First-principles data

- NaBaBi [P-62m, No. 189]: the RPA on formation and cohesion (on PBEsol's orbitals) ΔEf^RPA -0.93 eV/atom, RPA atomization energy per atom 2.69 eV/atom
- Pd2CuSn [Fm-3m, No. 225]: the RPA on formation and cohesion (on PBEsol's orbitals) (remark: from white Sn) ΔEf^RPA -0.49 eV/atom